Calculated properties

Crystal; Symmetry; System; Method; Remark; Result
alpha-phase Al2O3 with a clean exposed (0001) plane; -; ordered monolayer of the alcohol C10H5F17O (R-OH → RO* + H*, R = 1H,1H,2H,2H-perfluorodecyl, H* on a surface anion), 3.41 molecules/nm², 2 per cell; rev-vdW-DF2; not checked against measurements; "ΔE_rxn per molecule (vs uncoated surface + gas, negative if favourable) -2.39 eV; grafting energy per unit area from the vapour onto the ungrafted surface (negative = favourable) -8.1 eV/nm²"
bixbyite In2O3; Ia-3; Co on In's site, charge +1, spin 1/2, on the In site with 6 O at a mean 2.18 Å, about S6 symmetry, nucleus: In with 6 O at 2.14 to 2.23 Å, 6.35 Å from the atom with the most spin, mean of 6 alike; r2SCAN on HSE06 geometries; the isotropic part lacks core polarization; "isotropic hyperfine coupling constant a_iso for ¹¹⁵In 0.65 MHz; ¹¹⁵In anisotropic HF coupling A_aniso (A∥ = A_iso + 2A_aniso) 0.07 MHz"
gaseous bis(acetylacetonato)platinum (Pt(acac)2); -; Pt atom (bonded to 4 O), isolated-molecule calculation; HSE06 ΔSCF on r2SCAN+rVV10 geometries; "its lab check passed, but lacked some of these elements; its calibration, in a metal, may not carry over; less sure for a transition metal in a compound"; Pt 4f7/2 photoelectron peak position on a vacuum-referenced binding-energy scale calibrated with one experimental line 78.45 eV
SiO2 film on (11-20)-oriented 4H-SiC; -; "Si atom (bonded to 4 C at 1.78 to 1.90 Å; bonded to the added C; 5.1 Å into the 4H-SiC from the interface) at interstitial C (charge 0; spin moment 2 μB; 6.4 Å into the 4H-SiC from the interface) in a stack"; PBEsol ΔSCF on HSE06 geometries; "atoms' shifts narrowly missed their lab check; one small model of the interface; the frozen core made Si's shifts 12% too large in test molecules"; "initial-state term of ΔEB(Si 2p) relative to the same atom in the defect-free model -0.30 eV; final-state relaxation contribution to the Si 2p BE shift vs. the same atom with no defect -0.05 eV"
gaseous ZnF⁺; -; singlet, cation of: zinc monofluoride; ωB97X-D3(BJ); -; "zero-point energy correction 0.045 eV; harmonic wavenumber (ωe) 726 cm⁻¹"
unsupported 12-cation-layer (101) slab cleaved from ferroelectric o-HfO2 (Pca21); -; c as the polar axis, uptake of 3 H2O per surface plus transfer of 1 H⁺ from the positive to the negative surface, cell area 36 Å²; r2SCAN+rVV10; not checked against measurements; "cation interlayer relaxation Δd_1,2 vs. bulk (counted from the P+ surface) -6.6 %; cation interlayer relaxation Δd_2,3 vs. bulk (counted from the P+ surface) 2.5 %; cation interlayer relaxation Δd_3,4 vs. bulk (counted from the P+ surface) 0.0 %; cation interlayer relaxation Δd_4,5 vs. bulk (counted from the P+ surface) -0.6 %; cation interlayer relaxation Δd_5,6 vs. bulk (counted from the P+ surface) 0.1 %; cation interlayer relaxation Δd_6,7 vs. bulk (counted from the P+ surface) -0.1 %"
Mo(CH3NCH2) adsorbed on Si-terminated Mo5Si3(110); -; -; optB88-vdW//rev-vdW-DF2; the same calculation in rev-vdW-DF2 missed its lab check; ΔE_form (ref. Mo(s), CH4(g), NH3(g), H2(g)) 2.36 eV
monoclinic zirconium dioxide; -; rhodium atom occupying a zirconium lattice site, ground-state configuration in each charge state; DD-r2SCAN; not checked against measurements; "lowest eigenvalue of the elastic dipole tensor in charge state -1, with the Fermi level at the VBM (positive for lattice expansion) -8.7 eV; elastic dipole P_mid (intermediate eigenvalue, positive for outward expansion of the crystal), charge -1, EF = VBM -0.5 eV; P1 in the -1 charge state for EF = Ev (elastic dipole principal values ordered P1 ≥ P2 ≥ P3, positive for dilatation of the crystal) 4.8 eV"
CF2 adsorbed on bare β-Ga2O3(010); -; coverage 0.73 per nm², intact; rev-vdW-DF2//r2SCAN+rVV10; "not checked against measurements; the surface is metastable, as it has a lower form; at best metastable, as a reacted form is lower in r2SCAN+rVV10; a bond of the surface opens"; E_slab+ads − E_slab − E_ads,free -2.58 eV
amorphous HfOF2 model; -; ligand transfer F* + AlCl(CH3)2 → CH3* + AlFCl(CH3), which hands CH3 to a top Hf atom (originally bonded to 6 F), cell area 1.39 nm²; RPBE//r2SCAN+rVV10; "r2SCAN+rVV10 missed its lab check on barriers; a higher saddle may lie on the way; a lower path may exist; one site of one small amorphous model; the barrier may be largely the molecule's release from another site"; "activation barrier relative to the adsorbed state 1.19 eV; energy of the TS referenced to the separated reactants 0.73 eV; reverse barrier from the adsorbed products 1.35 eV; overall activation energy with desorption included, taken as the largest climb from any state to a later one 1.19 eV"
amorphous In-Ga-Zn oxide (In:Ga:Zn = 2:1:2); -; "O atom (neighbours Zn at 1.99 Å (which has 4 O), In at 2.05 Å (4 O), In at 2.12 Å (5 O), Zn at 2.12 Å (4 O); 3.0 Å from the defect) at an O vacancy (charge 0; the missing O was bonded to 1 In, 1 Ga and 1 Zn; nearest metals Ga at 1.6 Å, Zn at 1.6 Å, In at 2.0 Å, In at 3.5 Å and Ga at 3.6 Å)"; r2SCAN with half a core hole; "such values missed their lab check; a learned potential made the glass"; "oxygen K-edge absorption threshold shift ΔE relative to the same atom in the absence of the defect -0.54 eV; O K-edge absorption centroid shift relative to the same atom without the defect -0.08 eV"
aqueous equilibrium [WO3(OH)]⁻ + H3PO4 + H2O ⇌ [WO2(HPO4)(OH)(H2O)2]⁻; -; ligand, in any protonation state: phosphate; ωB97M-V/SMD//B3LYP-D4 with no outer waters; not checked against measurements, and ωB97M-V/SMD's mean absolute error on binding constants is 8.1 log units; "log_10 K (25 °C) 4.0; standard reaction Gibbs energy at 25 °C -23.1 kJ/mol"
gaseous SnEt3Cl; -; name: chlorotriethyltin; ωB97M-V//ωB97X-D3(BJ); not checked against measurements; "vertical ionization energy 9.30 eV; adiabatic ionisation energy 8.44 eV; adiabatic electron affinity 0.19 eV; VDE (anion) 1.90 eV"
gaseous Al(OEt)2⁻; -; singlet, anion of: diethoxoaluminium; ωB97X-D3(BJ); -; "shortest center-to-ligand Al-O distance 1.785 Å; longest center-to-ligand Al–O distance 1.808 Å; O-Al-O bond angle 98 °"
Si-terminated (0001) surface of 4H-SiC with one hydrogen atom adsorbed on each terminal Si; -; "N atom (in N2, which has no bond to the surface; bonded to N; accepting an H bond from O; one of 2 alike) of reacted N2O (split into N2 (with no bond to the surface) and OH (with H from the slab, on Si)), adsorbed at a surface density of 1.02 × 10¹⁴ per cm²"; PBEsol ΔSCF on r2SCAN+rVV10 geometries; "other products may be lower; less sure, as electrons probably drifted into a level that the hole pulls down; a charge-transfer final state, so the main line may lie higher"; N 1s XPS peak position on a binding-energy scale zeroed at the adsorbate-free surface's vacuum level and calibrated with one measured line 407.28 eV
InAs; F-43m; C on As's site at the intrinsic stacking fault on (111), charge -1; PBEsol on r2SCAN geometries; not checked against measurements; "dopant segregation energy at the site closest to the fault plane, taken from the side of the polar fault with the lower dopant energy, negative values meaning segregation is favored 0.039 eV; dopant segregation energy at the most favorable site near the fault, taken from the side of the polar fault with the lower dopant energy, negative values meaning segregation is favored 0.010 eV"
Si–N bond cleavage in Si(OH)3-NH2 (silicon nitride cluster model) via acid hydrolysis with aqueous H3O⁺; -; with 6 extra explicit water molecules and 1 M etchant, via an associative route; ωB97M-V/C-PCM//B3LYP-D4; "this method missed its lab check; the change with temperature is unreliable; ωB97M-V's Si-N barriers are far below those from measured etch rates"; "common logarithm of the transition-state theory (TST) rate per bond per second in 1 molar etchant at 80 °C 9.1; common logarithm of the transition-state theory (TST) rate per bond per second in 1 molar etchant at 160 °C 8.8"
one N atom on free-standing pristine graphene; -; where it lands; r2SCAN+rVV10; -; "distance along the surface normal from the sheet mid-plane 1.47 Å; q_Bader(N) -0.58 e; magnetic moment in the PAW sphere of N 0.66 μB; shortest distance between the guest N and the C atoms of the sheet 1.47 Å; maximum atomic displacement in the sheet 0.51 Å; net spin magnetic moment μs 1 μ_B"
reaction CF3OH(g) → CF2OH(g) + F(g); -; parent molecule: trifluoromethanol; PBE0-D3(BJ)//ωB97X-D3(BJ); not checked against measurements; dissociation energy at 0 K 5.30 eV
α-quartz SiO2(0001) (9.7 geminal silanols per nm²) with adsorbed SiHCl3; -; not dissociated, surface concentration 0.70E14 cm-2; r2SCAN+rVV10; -; "closest nonbonded contact between adsorbate Cl and surface Si 3.79 Å; largest change in silicon-chlorine bond length on adsorption 0.005 Å; largest change in silicon-hydrogen bond length on adsorption 0.000 Å"
beta-Si3N4; P63/m; Cr on Si's site, charge -2, spin 2, about Cs symmetry, nucleus: N with 2 Si at 1.66 Å and 1 Cr at 1.96 Å, 1.96 Å from the atom with the most spin; HSE06; -; "¹⁴N A-tensor eigenvalue of smallest magnitude -2.34 MHz; ¹⁴N A-tensor eigenvalue of intermediate magnitude -3.33 MHz; A(¹⁴N) principal value (largest in magnitude) -3.74 MHz; core polarisation term of the ¹⁴N isotropic HFCC -0.12 MHz"
splitting of the silicon model compound Si(SiH3)2(OH)-SiH3 at the Si-Si bond by the F⁻ anion in water; -; no further explicit waters, etchant at 1 mol/L, associative path; PBE0-D3(BJ)/SMD//B3LYP-D4; "this method missed its lab check; the change with temperature is unreliable; with so few waters the separated reactants lie too high, so the etchant seems too reactive"; common logarithm of the transition-state theory (TST) rate per bond per second in 1 molar etchant at 80 °C 7.8
short-circuited Al(111)/wurtzite Al0.67Sc0.33N(0001)/Al(111) capacitor; -; 8 cation planes thick, ordered alloy with zigzag chains of the rarer cation, fcc Al strained to fit the film, abrupt single-domain model, with 1/3 N added for each outermost cation at its top interface, polarized toward the top interface; TASK on r2SCAN+rVV10 geometries; "not checked against measurements; an electrode reconstructed"; E⊥ in the film (normal to the film plane, negative if opposing P) 0.1 MV/cm
the gas-phase dissociative electron attachment e⁻ + IrF3(NH2) → IrF3⁻ + NH2; -; -; CCSD(T)//ωB97X-D3(BJ); "not checked against measurements; a ground state's spin is unsure"; thermochemical threshold at 0 K 0.09 eV
hydrogen interstitial (H_i) in amorphous In-Zn oxide with In:Zn = 1:5; -; averaged across samples; DD-PBE0 + transition-state theory with r2SCAN prefactors; "a learned potential made the glass; the activation energy is too high, to judge by measurements"; "base-10 logarithm of the defect diffusivity in cm²/s at 100 °C in the +1 charge state -16.8; base-10 logarithm of the defect diffusivity in cm²/s at 200 °C in the +1 charge state -13.5; base-10 logarithm of the defect diffusivity in cm²/s at 300 °C in the +1 charge state -11.5; base-10 logarithm of the defect diffusivity in cm²/s at 400 °C in the +1 charge state -10.0"
AlMe2Cl adsorbed on bare rutile TiO2(110); -; not dissociated, surface concentration 0.87E14 cm-2; r2SCAN+rVV10; -; "surface deformation energy 0.85 eV; E_def(adsorbate) 0.96 eV; interaction energy (E_int) of the distorted fragments, adsorbate and surface -3.91 eV; nonlocal dispersion contribution to the adsorption energy -0.40 eV"
uncovered (110) face of molybdenum; -; "C atom (bonded to 3 H and C; one of 3 alike) of intact adsorbed GaEt3, adsorbed at a surface density of 0.89 × 10¹⁴ per cm²"; r2SCAN ΔSCF on r2SCAN+rVV10 geometries; "its lab check passed, but had no case like this; at best metastable, as a reacted form is lower"; carbon 1s electron binding energy below the Fermi level after calibration against a single experimental peak 284.63 eV
clean Si(001)-2×1; -; band of the antisymmetric deformation of SiH3 bonded to Ge (2 modes per cell) at the reacting site after the step SiH4(g) → SiH3* + H* (at neighbouring atoms of two dimers in one row (bare Si and bare Ge)), 2.4 nm² cell; r2SCAN+rVV10; "not checked against measurements; this method's intensities are noisy on Si and Ge, and weak ones by twofold or more; the product may have lower forms"; integrated IR absorption intensity per cell, polarised along the surface normal 1.1 km/mol
clean (111) facet of Cu; -; "reaction RuO4 → RuO3* + O* at a full inhibitor layer of benzenethiol (bound by PhSH → C6H5S* + ½ H2; 5.4 per nm²), supercell area of 1.48 nm²"; rev-vdW-DF2//r2SCAN+rVV10; "not checked against measurements; the top may be a constrained point on the way into the layer"; "transition-state energy referenced to the reactants at infinite separation 3.07 eV; transition-state energy difference between the inhibited and uninhibited surfaces (inhibited − uninhibited, each at its best site) 4.86 eV"
bulk GaAs (F-43m) in which 3.12% of the gallium sites are occupied by zinc (impurity density 6.9×10²⁰ cm⁻³); -; periodic charge-neutral doping, pristine r2SCAN lattice constants; r²SCAN; the same calculation in HSE06 missed its lab check; SOC-induced change in optical effective mass (undoped host, rigid bands, same hole concentration) 23 %
gas-phase dissociative electron attachment e⁻ + MoCl2(PMe3)2 → MoCl(PMe3)2⁻ + Cl; -; -; r2SCAN-D4//ωB97X-D3(BJ); "not checked against measurements; a ground state's spin is unsure"; thermochemical threshold at 0 K 4.01 eV
single gas-phase pair of neutral Fe and Tl atoms; -; lowest-lying state found, measured from the free-atom dissociation limit; scalar-relativistic Hartree-Fock; "not checked against measurements; lacks spin-orbit coupling, which matters here"; "interatomic potential at 1.6 Å 18.15 eV; interatomic potential at 1.8 Å 8.511 eV; interatomic potential at 2 Å 4.100 eV; interatomic potential at 2.2 Å 2.034 eV; interatomic potential at 2.4 Å 0.874 eV"